Simulation summary

We ran DD-PBE0 on HSE06 geometries on the Va_{Si}–Va_{Si} complex in c-Si (charge +1, spin 1/2, about C2h symmetry, nucleus: Si with 4 Si at 2.36 Å, 5.88 Å from the atom with the most spin, mean of 2 alike) (remark: the ground state is unsure; not the lowest state that a search found) and found that its Voronoi spin population of the atom is 0.008 electrons.